Simulation summary

YLiAu4 [R3m] | GGA-PBEsol | elastic stiffness c33: 164.9 GPa | elastic stiffness c44: 32.49 GPa | unscreened plasma energy averaged over polarisation directions: 2.762 eV | unscreened plasma energy in the basal plane: 3.134 eV | ωp ∥ c: 1.802 eV | ρ × λ (directional average): 25.21 10⁻¹⁶ Ω m²
SeOF2 (seleninyl fluoride) [P1], at 1 GPa | HSE06+D3(BJ) | lowest optical phonon frequency at Γ (imaginary shown as negative): 105.5 cm^-1
Mg2ZnHgS4 [P-42m] | r²SCAN | conduction-band effective mass: 0.21 m₀
orthorhombic BTO, +3.38% shear strain between [100] and [001] | r²SCAN | energy difference ΔE with respect to the unstrained lattice: 4.386 meV/atom | shear stress τ: 3.516 GPa
FrKAg2Te2 [P-3m1] | GGA-PBEsol | elastic Debye temperature θD: 163.7 K
ordered Hf0.5Zr0.5O2 [Cmmm], +1.5% biaxial strain in the (100) plane | r²SCAN | lowest optical phonon frequency at Γ (imaginary shown as negative): 105.5 cm^-1 | Tr(κL)/3 at 300 K: 14.21 W/(m K) | average lattice thermal conductivity of the isotopically pure crystal at 300 K: 14.31 W/(m K)
GeSn2Se6 [C2/m] | optB88-vdW (remark: doubtful: the gap is so narrow that the bands may be inverted) | conduction-band effective mass: 0.34 m₀
YHAt2 [P63/mmc] | HSE06+D3 | unit cell dimension a: 4.039 Å | unit-cell parameter c: 16.21 Å | crystal density: 7.393 g cm⁻³ | average nearest-neighbor distance: 2.765 Å
SrCa4Bi2O2 [Pmm2] | MS2 (remark: doubtful: it includes the strain energy of another functional's geometry) | energy relative to the composition-weighted average of Sr5Bi2O2 and Ca5Bi2O2 in their P4/mmm forms: 9.214 meV/atom
LaCr2Si2C [P4/mmm], +0.5% uniaxial strain along [001] | HSE | mean atomic volume: 14.3 Å³ per atom
Y2AuO2 [I4/mmm] | HSE | DOS within ~0.2 eV of EF: 0.150 states/eV per atom
Fr2Na3I5 [C2/m] | GGA-PBEsol | conduction-band effective mass: 0.28 m₀
CaCdAsH [P63mc], +1.5% uniaxial strain along [11-20] | r²SCAN | unit cell dimension a: 4.354 Å | unit-cell parameter c: 9.835 Å | crystal density: 4.655 g cm⁻³ | average nearest-neighbor distance: 2.226 Å | minimum first-shell coordination distance d_min of H: 1.848 Å | distance from hydrogen to the furthest atom in its first coordination sphere: 1.848 Å
V3Cu [Cmmm] | WC | DOS within ~0.2 eV of EF: 0.932 states/eV per atom | mean magnitude of the group velocity on the Fermi surface: 3.224 10⁵ m/s
TaFe2Rh [I4/mmm] | BEEF-vdW | DOS within ~0.2 eV of EF: 0.829 states/eV per atom | mean magnitude of the group velocity on the Fermi surface: 3.058 10⁵ m/s | spin polarization around the Fermi energy: -65.50 % | maximum site-projected spin moment: 2.410 Bohr magnetons
KSnF3 (potassium trifluorostannate(II)) [P21/m] | DFT-LDA | ΔHf: -2.62 eV atom⁻¹